{"compound": "ScHfCoZn(110) surface", "space_group": "#99", "system": "film thickness 6.7 Å", "method": "r2SCAN", "surface energy σ [J/m^2]": 1.78}
{"compound": "In3As2Sb", "space_group": "#36", "method": "MACE-MPA-0 (machine-learned potential)", "incompressibility [GPa]": 46}
{"compound": "YSc4AlN6", "space_group": "#25", "system": "neutral Vac_{N} defect (site 2 of 6), supercell size: 48 atoms, reference: pure elements", "method": "PET-OMat-S (machine-learned potential)", "defect formation energy [eV]": 2.64}
{"compound": "Hf4PtGa3", "space_group": "#25", "system": "neutral Ga_{Pt} defect, 32 atoms per supercell", "method": "r2SCAN", "mean outward relaxation of the nearest neighbours around the defect [angstrom]": 0.029, "largest host-atom relaxation distance [angstrom]": 0.067}